Simulation summary

Crystal  Space group  Case  Theory  Remark  Result
Mo4W3Nb4  -  (110) film, thickness: approx. 9 Å, indexing: ordered cell  GGA-PBEsol  -  mean density of states in a window of roughly ±0.2 eV centred on EF 0.783 states/eV per atom
PdCu4  C2/m  (010) surface, 3.7 Å film  r²SCAN  -  mean density of states in a window of roughly ±0.2 eV centred on EF 0.335 states/eV per atom
Zr2NbIn  P4/mmm  (110) surface, 9.9 Å film  LDA (VWN)  -  mean density of states in a window of roughly ±0.2 eV centred on EF 1.332 states/eV per atom
Fe5PtPd4  P4/mmm  -  HISS  -  mean density of states in a window of roughly ±0.2 eV centred on EF 0.315 states/eV per atom; spin polarization near the Fermi level -41.19 %; largest on-site spin moment 3.519 μB
tetragonal AlIrSc2  P4/mmm  (110) surface plane, 7.0 Å thick film  r²SCAN  -  mean density of states in a window of roughly ±0.2 eV centred on EF 0.648 states/eV per atom
hexagonal Bi2In6Ni  P-62m  (10-10) surface plane, 20.6 Å thick film  HISS  doubtful  mean density of states in a window of roughly ±0.2 eV centred on EF 0.351 states/eV per atom
monoclinic Nb2Ta9  C2/m  (110) surface plane, 8.9 Å thick film  r²SCAN+SOC  -  mean density of states in a window of roughly ±0.2 eV centred on EF 1.167 states/eV per atom
FeB-type zirconium monogermanide  -  (001) surface plane, 8.1 Å thick film  r²SCAN  -  mean density of states in a window of roughly ±0.2 eV centred on EF 0.525 states/eV per atom
monoclinic Mo2NbS2Se4  Cm  sheet, N = 2 layers  rVV10  -  mean density of states in a window of roughly ±0.2 eV centred on EF 0.483 states/eV per atom
hexagonal Ga3RhSc3Si2  P-62m  (10-10) surface plane, 17.0 Å thick film  HSE12  -  mean density of states in a window of roughly ±0.2 eV centred on EF 0.230 states/eV per atom
tetragonal Au4Pd2Ca  I4/mmm  (101) surface plane, 12.7 Å thick film  r²SCAN  doubtful  mean density of states in a window of roughly ±0.2 eV centred on EF 0.289 states/eV per atom
tetragonal ScY2Te2  P4/mbm  -  GGA-PBEsol  -  mean density of states in a window of roughly ±0.2 eV centred on EF 0.930 states/eV per atom; isotropic shear modulus μ (Hill approximation) 34.95 GPa; E_Hill 90.45 GPa; c11 96.66 GPa; c12 69.24 GPa; c13 51.53 GPa
orthorhombic SnRh2  Pnma  (001) surface plane, 16.0 Å thick film  optB86b-vdW  -  mean density of states in a window of roughly ±0.2 eV centred on EF 0.891 states/eV per atom
FeScSi  -  (100) film, thickness: approx. 10 Å, indexing: ordered cell  r²SCAN  -  mean density of states in a window of roughly ±0.2 eV centred on EF 0.549 states/eV per atom; spin polarization near the Fermi level -35.66 %; largest on-site spin moment 2.704 μB
tetragonal GaZnNb  P4/nmm  (100) surface plane, 7.3 Å thick film  r²SCAN+SOC  -  mean density of states in a window of roughly ±0.2 eV centred on EF 0.559 states/eV per atom
tetragonal Cu4Pd4Pt  I4/mmm  (001) surface plane, 7.4 Å thick film  r²SCAN+rVV10  doubtful  mean density of states in a window of roughly ±0.2 eV centred on EF 0.741 states/eV per atom
Ti2NbMoC4  R-3m  (11-20) surface, 6.1 Å film  r²SCAN+SOC  -  mean density of states in a window of roughly ±0.2 eV centred on EF 0.522 states/eV per atom
hexagonal InMg2N  P63/mmc  -  r²SCAN  -  mean density of states in a window of roughly ±0.2 eV centred on EF 0.249 states/eV per atom
cubic GaCu2Ti  Fm-3m  (110) surface plane, 6.3 Å thick film  HSE03  -  mean density of states in a window of roughly ±0.2 eV centred on EF 0.554 states/eV per atom
ScZr5Rh6  Cmmm  (010) surface, 6.9 Å film  r²SCAN  -  mean density of states in a window of roughly ±0.2 eV centred on EF 0.596 states/eV per atom
D019 Ir3W  -  (10-11) surface plane, 12.9 Å thick film  HSE  -  mean density of states in a window of roughly ±0.2 eV centred on EF 0.554 states/eV per atom
Ta7V6  R-3m  (10-11) surface, 4.3 Å film  HSE12  -  mean density of states in a window of roughly ±0.2 eV centred on EF 0.793 states/eV per atom
trigonal Cu2LaSrAs2  P-3m1  -  r²SCAN  -  mean density of states in a window of roughly ±0.2 eV centred on EF 0.328 states/eV per atom
monoclinic SnRhY2  P21/m  -  HISS  -  mean density of states in a window of roughly ±0.2 eV centred on EF 0.353 states/eV per atom